Task: estimate the PBEsol result for VRuPtAu (space group Pmmm, #47).
Answer: formation energy per atom -0.11 eV/atom

Task: estimate the PBEsol result for ZrHgSe2 (space group R-3m, #166).
Answer: formation energy per atom -0.97 eV/atom

Task: estimate the SCAN result for ScRhTe (space group F-43m) (remark: doubtful: it includes the strain energy of another functional's geometry).
Answer: formation energy per atom -1.28 eV/atom

Q: What does OFR2 give for Cs2RuBr6 (space group Fm-3m, #225)?
A: The formation energy per atom is -1.28 eV/atom.

Task: estimate the LDA result for IrBiTe (space group P213, #198).
Answer: formation energy per atom -0.27 eV/atom

Q: What does HSE06 give for Zr3SeS2 (space group R32, #155)?
A: The formation energy per atom is -1.75 eV/atom.

Task: estimate the r2SCAN result for BaSrPb4Te6 (space group C2/m, #12).
Answer: formation energy per atom -1.02 eV/atom

Task: estimate the RPA@r2SCAN result for NaInSiO4 (space group I-4, #82).
Answer: formation energy per atom -2.30 eV/atom

Q: What does r2SCAN give for WSi3C4 (space group Amm2, #38)?
A: The formation energy per atom is 0.12 eV/atom.

Task: estimate the PBEsol result for LaAl2B2 (space group P-3m1).
Answer: formation energy per atom -0.12 eV/atom

Q: What does HSE06 give for Mg3Sc3Zn2Al (space group P-62m, #189)?
A: The formation energy per atom is -0.22 eV/atom.

Task: estimate the WC result for LuRhF6 (space group R-3, #148).
Answer: formation energy per atom -2.69 eV/atom